Simulation summary

SiH(CH2CH3)2(CH3) + Zn(C2H5)2 → SiH(CH2CH3)3 + Zn(C2H5)(CH3) (gas-phase ligand exchange) | ωB97M-V//ωB97X-D3(BJ) (remark: not checked against measurements) | activation enthalpy at 298 K (from separated reactants, singlet path) 177.9 kJ/mol
Mo5Si3 (space group I4/mcm, No. 140), W5Si3 structure, under uniaxial tensile stress along [100] | r2SCAN meta-GGA | distance between the Mo-Si neighbours that the load stretches most (at 12.5% tensile strain) 2.853 Å | distance between the Mo-Si neighbours that the load stretches most (at 15% tensile strain) 2.928 Å | distance between the Mo-Si neighbours that the load stretches most (at 17.5% tensile strain) 3.007 Å | distance between the Mo-Si neighbours that the load stretches most (at 20% tensile strain) 3.090 Å | distance between the Mo-Si neighbours that the load stretches most (at 22.5% tensile strain) 3.175 Å
HNMe2 adsorbed on hydroxylated MgO(111), with 13.1 bridging OH per nm², molecular adsorption, coverage 1.09 nm⁻² | r2SCAN+rVV10 (remark: not checked against measurements) | adsorption energy (negative if bound) -0.47 eV
Ta-doped Σ27 (115)[1-10] symmetric tilt grain boundary in fcc Cu, substituted for Cu, areal solute concentration 3.01 atoms/nm² | LAK + Landauer transport (remark: the same calculation in r2SCAN missed its lab check on pure metals' clean boundaries; may depend on the cell's size; may not be converged) | specific resistance added to the clean boundary's 0.332 fΩ m² | specific resistance 0.456 fΩ m² | mean electron reflection probability 33.9 % | Landauer conductance per area 0.7439 ×10¹⁵ S/m²
gaseous InCl2(iPr-amd), name: dichloro(N,N'-diisopropylacetamidinato)indium | ωB97M-V without VV10//ωB97X-D3(BJ) (remark: not checked against measurements) | mean static electronic polarizability 26.2 Å³
β-Si3N4(0001) with surface Si-H and NH densities of 6.0 and 6.0 nm⁻², etch step (*N)2(*NH)SiH + H2O(g) → (*N)2(*NH)Si(OH) + H2(g) (H2O replacing H), in-plane cell area of 1.50 nm² | r2SCAN+rVV10 (remark: charges from the smooth valence density) | Bader charge of the reacting Si atom at the transition state 3.08 e | Bader charge of the reacting O atom at the transition state -1.42 e
reaction (CH3)2NNH2* → N(CH3)2* + NH2* on Ru(0001) precovered with 1.3 cod per nm², 1.59 nm² cell, cod: 1,5-cyclooctadiene | r2SCAN+rVV10//rev-vdW-DF2 (remark: the same calculation in rev-vdW-DF2 missed its lab check on clean surfaces' barriers) | activation barrier from the adsorbed reactant 0.38 eV
alpha-Al2O3, Rh-on-Al substitution, charge +2, spin 1, about C1 symmetry, nucleus: O with 4 Al at 1.85 to 2.02 Å, 3.48 Å from the atom with the most spin, mean of 2 alike | r2SCAN on HSE06 geometries | quadrupole coupling eQVzz/h of ¹⁷O 1.91 MHz | net spin on the atom (in its Voronoi cell) 0.026 electrons
rutile TiO2 (space group P4_2/mnm, No. 136), Os-on-Ti substitution, charge +3, spin 1/2, about D2h symmetry, nucleus: Ti with 6 O at 1.85 to 2.07 Å, 3.07 Å from the atom with the most spin, mean of 2 alike | PBEsol on HSE06 geometries | net spin on the atom (in its Voronoi cell) 0.017 electrons
anatase TiO2 (I41/amd) with a 6.25% Sb fraction on the Ti sublattice (1.8×10²¹ cm⁻³), periodically doped with neutral impurities, r2SCAN cell parameters from before doping, excluding SOC | r2SCAN meta-GGA (remark: not checked against measurements) | number of free electrons per dopant 1
VC (space group Fm-3m), F trapped at a vacancy of V, F next to 5 V and 10 C, host C displaced off the lattice sites | RPBE on rescaled r2SCAN geometries (remark: not checked against measurements; run without spin, though r2SCAN would give the crystal moments; the lone vacancy reconstructs, with host C displaced off the lattice sites) | binding energy of interstitial F to the vacancy (positive if they attract, without zero-point energy) 2.97 eV | binding energy of interstitial F to the vacancy (positive if they attract, with zero-point energy from r2SCAN) 2.97 eV
substitutional H on an O site in amorphous indium tin oxide (In/Sn = 5/1), n = 7 electron-trap sites, E_F = E_CBM | HSE06 hybrid DFT (remark: a learned potential made the glass; not checked against measurements) | share of sites whose stable charge is +1 100 %
SiHCl3 on Co/Si-terminated CoSi(100) with 0.6 iPr-dad nm⁻² preadsorbed, 1.56 nm² cell, iPr-dad: 1,4-diisopropyl-1,4-diazabutadiene | r2SCAN+rVV10//rev-vdW-DF2 (remark: the same calculation in rev-vdW-DF2 missed its lab check on clean surfaces; the energy of spin polarization is rev-vdW-DF2's; the slab's lower magnetic state isn't used) | adsorption energy (negative if bound) -2.03 eV
GaN(1-100)–SiO2 interface structure, N vacancy (charge +1; 0.6 Å into the GaN from the interface; nearest its centre are O at 0.1 Å, Si at 1.8 Å and Ga at 2.1 Å) in a stack | PBEsol on HSE06 geometries (remark: atoms' shifts narrowly missed their lab check; one small model of the interface; atoms move off their sites) | initial-state O 1s binding-energy shift caused by the defect (one atom 2.9 Å from the defect's centre) 0.69 eV | initial-state Ga 2p binding-energy shift caused by the defect (one atom 3.0 Å from the defect's centre) 0.96 eV | initial-state N 1s binding-energy shift caused by the defect (one atom 3.1 Å from the defect's centre) 0.55 eV | initial-state N 1s binding-energy shift caused by the defect (mean over 2 atoms 3.2 Å from the defect's centre, the lower in value of 2 sorts there) 0.55 eV | initial-state N 1s binding-energy shift caused by the defect (mean over 2 atoms 3.2 Å from the defect's centre, the higher in value of 2 sorts there) 0.64 eV | initial-state N 1s binding-energy shift caused by the defect (mean over 2 atoms 3.3 Å from the defect's centre, the lower in value of 2 sorts there) 0.56 eV
NiCl2 + Al → AlCl + NiCl reaction with all species adsorbed on Ni(111) | rev-vdW-DF2 (remark: the saddle is only one stage's, and another may be higher; DFT didn't follow the whole path) | Ni-Cl distance in the transition state (breaking bond) 2.19 Å | Cl-Al distance in the transition state (forming bond) 2.44 Å | magnitude of the transition state's imaginary frequency (rigid slab) 60 cm-1 | net Bader charge on the adsorbate in the transition state 0.48 e | zero-point correction to the forward barrier 0.00 eV
reaction Ni(EtCp)2* → Ni(cyclo[C(CHCH3)CHCHCHCH])(EtCp)* + H* on Al-terminated NiAl(100) | harmonic transition-state theory on rev-vdW-DF2 (remark: this method missed its lab check on barriers) | log10 of the forward rate constant in s⁻¹ (200 °C) 5.9 | log10 of the forward rate constant in s⁻¹ (300 °C) 7.3 | log10 of the forward rate constant in s⁻¹ (400 °C) 8.2 | log10 of the reaction probability per collision from the gas (300 °C) 0.0